hexagonal MgPd2Zn3 in P6/mmm by HSE06 => lowest zone-centre optic mode frequency (negative when imaginary) 26.67 cm⁻¹
cubic ScCdNi4 in F-43m, uniaxial strain ε = -2% along [001] by PBEsol => lowest zone-centre optic mode frequency (negative when imaginary) 128.2 cm⁻¹
triclinic Au2Al2S2TeSe in P1 by PET-OMAD-S (machine-learned potential) => atomic volume 23.2 Å³/atom
BaGa2Te4 in Cccm by r2SCAN+SOC => average electron effective mass 0.27 m₀
tetragonal RbAg2H2F in I4/mmm by rSCAN => atomic volume 16.8 Å³/atom
tetragonal Be2ZnHgS4 in P-42m by r2SCANh => theoretical smallest direct gap 2.936 eV
cubic Nb3Sn, uniaxial strain ε = -1% along [111] by PBEsol (remark: without LO-TO splitting) => ω_max(Γ) 209 cm⁻¹
Zr4Mo4Al3Ga in Amm2, +2.4% biaxial strain in the (001) plane by HSE06 => N(E) within ~0.4 eV of E_F 0.421 states/eV per atom, mean biaxial stress (tension positive) 7.104 GPa
monoclinic Rh3Cu6In2Sn in C2/m by MACE-MPA-0 (machine-learned potential) => transverse wave speed c_T in a polycrystalline solid 2.408 km/s, Debye temperature from elastic constants 328.3 K
cubic Cu3InC in Pm-3m by SevenNet-l3i5 (machine-learned potential) (remark: without LO-TO splitting) => ω_max(Γ) 601 cm⁻¹
monoclinic Ba3Sr3Te2Se4 in C2 by optB88-vdW => formation energy -2.19 eV/atom
tetragonal Fr2AsOCl4F in I4mm by r2SCAN+D3(BJ) (remark: doubtful: it includes the strain energy of another functional's geometry) => ΔH_mix relative to Fr2AsOF5 (I4mm) and Fr2AsOCl5 (I4mm) 6.992 meV per atom